DFT results

At the SevenNet-0 (machine-learned potential) level, ordered Sn0.25Ge0.25Si0.5O2 in P1, no. 1 shows a K0 of 11 GPa.

At the PET-OMat-S+D3(BJ) (machine-learned potential) level, CdZnAsPS6 in P1, no. 1 shows a K0 of 29 GPa.

According to PET-OMAD-S (machine-learned potential), CsPbICl2 in P4/mmm, no. 123 has a K0 of 20 GPa.

At the r²SCAN level, ordered Sc0.5Al0.5N in P4/mmm, no. 123 shows a K0 of 232 GPa.

According to MACE-MPA-0 (machine-learned potential), ordered Sn0.75Si0.25O2 in C2, no. 5 has a K0 of 99 GPa.

According to SevenNet-0 (machine-learned potential), Li2Ga2S3O in Pc has a K0 of 39 GPa.

According to MACE-MPA-0 (machine-learned potential), SnGeSi4O12 in C2, no. 5 has a K0 of 105 GPa.

According to vdW-DF-cx, Se in C2 has a K0 of 39 GPa. In the lab, Se (P3121) shows a bulk modulus of 7.9 GPa (298 K, isothermal, crystalline).

According to PET-OMat-S+D3(BJ) (machine-learned potential), ordered Ga0.8Al0.2As in I-4, no. 82 has a K0 of 68 GPa.

At the GGA-PBE level, TaVN in P4/nmm, no. 129 shows a K0 of 278 GPa.

At the SevenNet-l3i5+D3(BJ) (machine-learned potential) level, Te4Se5 in P1, no. 1 shows a K0 of 26 GPa.

According to GFN1-xTB (tight binding), ordered In0.5Ga0.5N in P3m1, no. 156 has a K0 of 86 GPa.

At the PBE+D3(BJ) level, ordered SnS1.5Te0.25Se0.25 in Pm, no. 6 shows a K0 of 29 GPa.

At the GGA-PBEsol level, Al6As3Sb2P in Cm shows a K0 of 67 GPa.

According to MACE-MPA-0 (machine-learned potential), In2Ga3AlP6 in Cm has a K0 of 78 GPa.

According to SevenNet-l3i5 (machine-learned potential), ordered PbAl0.5Ga1.5O4 in P1, no. 1 has a K0 of 58 GPa.